Simulation summary

When the dipolar dissociation (DD) channel e⁻ + VO(NH2) → O⁻ + [V(NH2)]⁺ + e⁻ (gas phase) is calculated with PBE0-D3(BJ)//ωB97X-D3(BJ) (remark: not checked against measurements), the thermochemical threshold at 0 K is 11.23 eV.
We ran HSE06 + Boltzmann transport with a constant mean free path on cobalt palladium phosphide (CoPdP) (P4/nmm, #129) (geometry optimized at the r²SCAN level) (remark: not checked against measurements) and found that its transverse ordinary magnetoresistance Δρ/ρ_0 (three-axis mean, B × mean free path = 100 T·nm) is 2.1 %, its transverse ordinary magnetoresistance Δρ/ρ_0 (three-axis mean, B × mean free path = 1000 T·nm) is 86 %, its longitudinal orbital MR ratio [ρ(B) − ρ(0)]/ρ(0) at Bℓ = 100 T nm, three-axis mean is 1.6 % and its longitudinal orbital MR ratio [ρ(B) − ρ(0)]/ρ(0) at Bℓ = 1000 T nm, three-axis mean is 56 %.
When perovskite SrTiO3 with 3 Ba for Sr in 4 formula units (lowest arrangement found, (001) film at -2% biaxial strain, space group P4mm, pseudocubic axes a ≤ b) is calculated with DFT-LDA (remark: not checked against measurements; for one orientation of the dopants; omits the quantum motion that keeps real SrTiO3 non-polar; includes local shifts around the defects), the mean Ti polar displacement along the a axis is 0.000 angstrom, the average b-axis polar displacement of titanium atoms is 0.000 angstrom and the site-averaged Ti polar displacement δ_c is 0.155 angstrom.
When CCHCHCHCHCC adsorbed on Ru(10-15) is calculated with RPBE//rev-vdW-DF2 (remark: the same calculation in rev-vdW-DF2 missed its lab check), the formation energy referenced to gas-phase CH4 and H2 is 8.31 eV.
We ran HSE06-D3(BJ)//r2SCAN+rVV10 with a CCSD(T) cluster correction on the etch step (*O)3SiF + ClF3(g) → (*O)2SiF2 + *OClF2 (ClF3 breaking the Si-O back bond) on (101) face of low cristobalite (SiO2) bearing 4.9 F atoms per nm² (in-plane cell area of 1.63 nm²) (remark: r2SCAN+rVV10 missed its lab check on barriers; a lower path may exist; other bonds change too) and found that its backward activation energy E_a,b is 0.43 eV.
When monolayer H-MoSTe (S-Mo-Te from bottom to top) on monolayer WSe2 with AbA CaC stacking (bottom-up stacking notation, uppercase anions, strained into a commensurate 1×1 cell) is calculated with HSE06-D3(BJ) on r2SCAN+rVV10 geometries (remark: not checked against measurements; sensitive to the layer spacing, which this method didn't relax), the relative energy with respect to AbA BcB stacking is 14.61 meV per unit cell.
We ran HSE06 hybrid DFT on a Sn_Te center in rhombohedral antimony tritelluride (6c site, 3-fold coordinated by antimony, average site–Sb distance 3.00 Å) and found that its d_min(Sn–Sb), q = -1 is 2.97 angstrom, its magnitude of the Sn displacement from its lattice site for defect charge -1 is 0.48 angstrom, its d_min(Sn–Sb), q = -2 is 2.97 angstrom and its magnitude of the Sn displacement from its lattice site for defect charge -2 is 0.50 angstrom.
We ran DFT (PBEsol) on a single Al vacancy on Al3Lu(111) (L1_2 phase, Al/Lu termination) (unreconstructed surface) (remark: the same calculation in r2SCAN missed its lab check on pure metals' adatoms; this ideal face wouldn't be stable in equilibrium) and found that its saddle-point energy for migration relative to the initial site is 1.12 eV, its diffusion activation energy Q = E_f + E_m, stoichiometric crystal at 300 °C is 2.06 eV and its migration barrier counted from the lowest metastable state on its path is 1.12 eV.
We ran r2SCAN meta-GGA on interstitial H (charge -1; with two electrons trapped on metals) in In-Ga-O in the amorphous phase (In:Ga at. ratio 3:1) (remark: not checked against measurements; a learned potential made the glass; without the cell's charged background, about 0.2 eV higher per unit of positive charge; with the core hole its sign may differ; most sites may ionize in a larger cell; some sites aren't minima in HSE06; some sites include a lasting rearrangement of the glass; most sites are probably less stable than at charge +1) and found that its O 1s core-level shift ΔE_B in the initial-state approximation, averaged over O within 4 Å of the defect excluding hydroxyl groups and referenced to those atoms without the defect (mean value for 15 sites) is -0.04 eV, its ΔBE(O 1s) (initial state, with defect minus without for the same atoms, mean over non-OH O at r ≤ 4 Å from the defect, min over 15 sites) is -0.29 eV and its O 1s core-level shift ΔE_B in the initial-state approximation, averaged over O within 4 Å of the defect excluding hydroxyl groups and referenced to those atoms without the defect (highest value among 15 sites) is 0.18 eV.
We ran r2SCAN ΔSCF on r2SCAN+rVV10 geometries on an O atom (bonded to C and Pd; one of 4 alike) of gaseous bis(hexafluoroacetylacetonato)palladium (Pd(hfac)2) (isolated molecule) (remark: its lab check passed, but lacked some of these elements) and found that its oxygen 1s ionisation energy referred to the vacuum level and calibrated against one measured line is 538.97 eV, its ΔBE(O 1s) vs. gas-phase H2O (reference O bonded to 2 H) is -0.93 eV, its initial-state term of ΔE_B(O 1s) relative to O attached to 2 H in H2O gas is 2.09 eV and its final-state effect on the O 1s core-electron binding energy shift from O bonded to 2 H in gaseous H2O is -3.02 eV.
We ran rev-vdW-DF2 on P substituting for Te in free-standing monolayer GaTe (remark: not checked against measurements) and found that its formation energy when neutral (from black P and solid Te) is 1.05 eV.
We ran r2SCAN meta-GGA on wurtzite AlN with In on 8.33% of the cation sites, with the dopants filling whole columns along c (stress-free, Al44In4N48 cell, lowest unconstrained path found for polarization reversal in 48 formula units) (remark: not checked against measurements) and found that its ferroelectric switching barrier is 88.9 meV per formula unit.
When an In atom (bonded to 5 O; 3.93 Å from the defect) at an O vacancy (charge +2; the missing O was bonded to 2 In and 1 Ga; nearest metals Ga at 1.9 Å, In at 2.2 Å, In at 2.2 Å, In at 3.4 Å and In at 3.8 Å) in In-Ga-Zn oxide (amorphous, 3:1:1 metal atomic ratio) is calculated with r2SCAN meta-GGA (remark: not checked against measurements; a learned potential made the glass; includes a lasting rearrangement of the glass; without the cell's charged background, about 0.2 eV higher per unit of positive charge; with the core hole its sign may differ), the In 1s XPS binding energy shift (initial-state approximation) referenced to the mean of all In sites in the defect-free film is 0.39 eV and the defect-induced initial-state shift in the In 1s binding energy of the same atom is 0.22 eV.
We ran r2SCAN meta-GGA on Mo substituting for Co at the Σ11 (113)[1-10] symmetric tilt grain boundary in fluorite CoSi2 (1.07 solute atoms per nm²) (remark: not checked against measurements) and found that its E_seg (best site, relative to the matching site in bulk CoSi2, negative if bound) is -2.19 eV.
When the reaction 2 RuSi(s) + RuO4(g) → 2 SiO2(s) + 3 Ru(s) is calculated with rev-vdW-DF2 (remark: this method missed its lab check, putting depositions too far uphill), the reaction energy without zero-point or thermal corrections is -11.73 eV, the free energy change of the reaction at 200 °C, 1 bar of each gas is -10.51 eV, the free energy change of the reaction at 300 °C, 1 bar of each gas is -10.29 eV and the free energy change of the reaction at 400 °C, 1 bar of each gas is -10.06 eV.
We ran r2SCAN+rVV10//rev-vdW-DF2 on the reaction CH3CH2OH* + Cl* → CH3CH2O* + HCl* on Cu(111) (remark: not checked against measurements) and found that its energy change of the surface reaction, each species adsorbed on its own is 1.15 eV.
We ran HSE06 hybrid DFT on a N_i center in wurtzite aluminium nitride (P6_3mc, #186) (charge -2, spin 1/2, about Cs symmetry, nucleus: Al with 5 N at 1.92 to 2.06 Å, 1.97 Å from the atom with the most spin) (remark: this charge is never the stable one; the isotropic part lacks core polarization) and found that its isotropic ²⁷Al HFCC is 6.80 MHz and its axial hyperfine coupling constant b of ²⁷Al with A∥ = a + 2b is 4.95 MHz.
We ran ωB97X-D3(BJ) on gaseous Si(SiH3)Cl2⁺ (singlet, cation of: dichloro(silyl)silicon) and found that its charge of the central silicon atom in the Hirshfeld scheme is 0.51 e, its summed Hirshfeld charge of the atoms in the silyl ligand is 0.33 e and its Hirshfeld charge per Cl atom is 0.08 e.
We ran HSE06 ΔSCF on an O atom (bonded to 1 Al at 1.75 Å, 1 Ga at 1.85 Å and 1 Zn at 1.97 Å; 3.9 Å from the defect's centre; 0.2 Å into the amorphous InGa3Zn2O8 from the interface) at an O vacancy with added 2 H (charge +2; 0.9 Å into the amorphous InGa3Zn2O8 from the interface) in a stack of all-amorphous Al2O3-on-InGa3Zn2O8 stack (remark: atoms' shifts narrowly missed their lab check; one small model of the interface; includes a wider rearrangement of the stack) and found that its O 1s BE shift vs. the same atom without the defect is 0.05 eV.
We ran PBEsol + dilute-defect thermodynamics on a V_Ti center in TiSi (titanium monosilicide) (Pnma, #62) (remark: the same calculation in r2SCAN missed its lab check on diffusion in compounds) and found that its effective formation energy at 300 °C in the stoichiometric crystal is 2.38 eV, its apparent activation energy of defect formation at 300 °C for a 0.2 at.% Si excess is 0.70 eV and its apparent activation energy of defect formation at 300 °C for a 0.2 at.% Ti excess is 4.05 eV.
When the reaction CoO(OH)2(g) + e⁻ → Co(OH)2⁻(g) + O(g) is calculated with r2SCAN-D4//ωB97X-D3(BJ) (remark: not checked against measurements), the thermochemical threshold at 0 K is 2.10 eV.
We ran ωB97X-D3(BJ) on gaseous ScHCl2 (name: dichlorohydridoscandium) and found that its Hirshfeld charge on Sc is 0.71 e, its Hirshfeld charge on H is -0.21 e and its Hirshfeld charge per Cl atom is -0.25 e.
We ran ωB97M-V/C-PCM//B3LYP-D4 on HF + GeHF(SiH3)2 → GeHF2(SiH3) + SiH4 (in water) (in pure water, 1 M undissociated molecules, continuum solvation only) (remark: checked against only a few measurements) and found that its reaction free energy at 25 °C is -55.7 kJ/mol.
We ran transition-state theory on RPBE//r2SCAN+rVV10 on the reaction GeCl2(g) + Cl* → GeCl3* (insertion in a surface bond) at a surface Si atom on Cl-passivated Si(001)-2×1 (simulation cell of area 2.36 nm²) (remark: not checked against measurements) and found that its common logarithm of the reaction rate in s⁻¹ per open site under 1 Torr of reactant gas at 400 °C is -11.4, its common logarithm of the reaction rate in s⁻¹ per open site under 1 Torr of reactant gas at 600 °C is -8.5, its common logarithm of the reaction rate in s⁻¹ per open site under 1 Torr of reactant gas at 800 °C is -6.6 and its common logarithm of the reaction rate in s⁻¹ per open site under 1 Torr of reactant gas at 1000 °C is -5.3.